- reaction Mo(C₆H₆)₂* → Mo(C₆H₆)* + C₆H₆* on Si-terminated tetragonal MoSi₂(112) precovered with 6.1 Cl per nm², supercell area of 1.65 nm²: r2SCAN+rVV10//rev-vdW-DF2 (remark: the same calculation in rev-vdW-DF2 missed its lab check on clean surfaces' barriers; the barrier may be too high, as the path starts above the reactants' lowest state; the surface itself rearranges; the layer rearranges into a higher form than its reference, and a lower one may exist; the search may have missed a lower arrangement of the layer; may include a further rebuilding of the surface; only an estimate, as no saddle converged) energy of the activated complex relative to the reactant in the gas phase 0.89 eV